r2SCAN+rVV10 gives AlGaNiS4 in P4122 a calculated smallest direct band-gap energy E_g,dir of 1.49 eV.
r2SCAN+U gives BaCrMnO6 in P-1 a calculated smallest direct band-gap energy E_g,dir of 0.67 eV.
hybrid DFT (HSE06) predicts that AcAgOSe in P4/nmm has a calculated smallest direct band-gap energy E_g,dir of 1.95 eV.
hybrid DFT (HSE06) gives ClFO6Te2Y6 in R3m a calculated smallest direct band-gap energy E_g,dir of 1.29 eV and a bandgap calculated with spin–orbit coupling (SOC) of 0.90 eV.
hybrid DFT (HSE06) predicts that Co7Fe6Ni10O40Si7 in Cm has a calculated smallest direct band-gap energy E_g,dir of 2.28 eV.
hybrid DFT (HSE06) predicts that MgN3Re in Aem2 has a calculated smallest direct band-gap energy E_g,dir of 1.88 eV.
hybrid DFT (HSE06) predicts that Fr8Te3 in Pm-3m has a calculated smallest direct band-gap energy E_g,dir of 0.55 eV.
In experiments on NbO2 (I41/a), the density is 5.9 g/cm³ (X-ray). r2SCANh predicts that NbO2 in P-4 has a calculated smallest direct band-gap energy E_g,dir of 0.93 eV, a volumetric mass density of 4.67 g cm⁻³ and an energy relative to the most stable decomposition products of 170 meV atom⁻¹.
DFT (r2SCAN) gives FeNaS5Sc2Tl in P3m1 a calculated smallest direct band-gap energy E_g,dir of 0.62 eV.
r2SCAN+rVV10 gives BF6P in P21/m a calculated smallest direct band-gap energy E_g,dir of 6.35 eV.
DFT (r2SCAN) gives In16O23(O2) in P1 (no spin) a calculated smallest direct band-gap energy E_g,dir of 1.31 eV.
hybrid DFT (HSE06) gives Mg2O7Ru2 in I4122 a calculated smallest direct band-gap energy E_g,dir of 1.75 eV.
r2SCAN+U predicts that BaSrTiF6 in C2/m has a calculated smallest direct band-gap energy E_g,dir of 1.66 eV.
r2SCAN+U+rVV10 predicts that BiNi2AlO6 in Pna21 has a calculated smallest direct band-gap energy E_g,dir of 0.74 eV.
hybrid DFT (HSE06) predicts that Ca4O6Pd in R-3c has a calculated smallest direct band-gap energy E_g,dir of 3.60 eV.
hybrid DFT (HSE06) gives BrF5 in P21/c a calculated smallest direct band-gap energy E_g,dir of 5.39 eV.
hybrid DFT (HSE06) gives Ca2O4Zr in Pbam a calculated smallest direct band-gap energy E_g,dir of 5.47 eV.
r2SCAN+rVV10 gives AgBaSb in P63/mmc a calculated smallest direct band-gap energy E_g,dir of 0.78 eV.
hybrid DFT (HSE06) predicts that Ag4BrF15K4 in Cm has a calculated smallest direct band-gap energy E_g,dir of 2.42 eV and a bandgap calculated with spin–orbit coupling (SOC) of 2.25 eV.
r2SCAN+rVV10 predicts that AlO7TaW in P21/c has a calculated smallest direct band-gap energy E_g,dir of 2.31 eV.
hybrid DFT (HSE06) predicts that Ag6BrF23K6 in Cm has a calculated smallest direct band-gap energy E_g,dir of 2.40 eV and a bandgap calculated with spin–orbit coupling (SOC) of 2.37 eV.
r2SCAN+rVV10 predicts that C2O6Zr in P42/nmc has a calculated smallest direct band-gap energy E_g,dir of 4.73 eV.
hybrid DFT (HSE06) predicts that Co2ZrO4 in I41/a has a calculated smallest direct band-gap energy E_g,dir of 2.71 eV and a bandgap calculated with spin–orbit coupling (SOC) of 2.71 eV.
hybrid DFT (HSE06) predicts that Cu2K2Te4Ti in P42/mcm has a calculated smallest direct band-gap energy E_g,dir of 1.62 eV and a bandgap calculated with spin–orbit coupling (SOC) of 1.44 eV.